## tetragonal Sr₂Cu₃InGe₄ (P-4m2), indium-site mercury, 1/4 substitution
HISS results
average DOS within approximately ±0.4 eV of the Fermi level: 0.265 states/eV per atom

## monoclinic Co₃Ag₂Al (C2/m)
DFT-PBEsol results
E_form: 0.1 eV/atom

## tetragonal Mg₇Sn (I4/mmm), (100) surface, film thickness 4.5 Å
DFT-HSE06 results
remark: doubtful
average DOS within approximately ±0.2 eV of the Fermi level: 0.538 states/eV per atom

## tetragonal barium tungsten oxide, tungsten-site gallium, 1/8 substitution
DFT-r2SCAN results
substitution energy: 9.4 eV

## orthorhombic Lu₂ZrO₅ (Cmcm)
DFT-PBEsol results
average volume per atom: 15 Å³ per atom

## rhombohedral Cu₂MoCl₆ (R3)
HSE06+D3(BJ) results
remark: doubtful: it includes the strain energy of another functional's geometry
E_form: -0.8 eV/atom

## monoclinic Sc₆P₃Sb₂Bi (C2/m)
DFT-r2SCAN results
E_form: -1.3 eV/atom

## tetragonal Pt₄Cu₅ (I4/mmm), (100) surface, film thickness 7.9 Å
DFT-r2SCAN results
mean nearest-neighbour distance: 2.532 Å
separation of the film's two opposite outermost atomic planes: 6.528 Å
minimum interatomic distance: 2.471 Å